First-principles data

r2SCAN+rVV10 with HSE06 band edges gives P63/mmc Hf(10-11) on a Cmce LaOS(201) substrate (remark: this method failed a lab check: a barrier's change between two metals on one substrate) an n-type Schottky barrier of 0.71 eV and a p-type Schottky barrier of 1.80 eV.
r2SCAN+rVV10 gives R-3m Pt3Te4(0001) grown on P41212 TeO2(110) (remark: this method failed a lab check: work of separation) an ideal work of separation (W_sep) of 0.25 J m⁻².
r2SCAN+rVV10 gives P21/c MoO2(010) grown on R-3c TeO3(0001) a d_min (film–substrate) of 1.71 Å and an interface dipole Δ of -1.69 eV.
r2SCAN+rVV10 with HSE06 band edges predicts that Pnma Ru2Si(010) on an I-42d CuBS2(101) substrate (remark: this method failed a lab check: a barrier's change between two metals on one substrate) has an n-type Schottky barrier of 1.52 eV and a p-type Schottky barrier of 1.22 eV.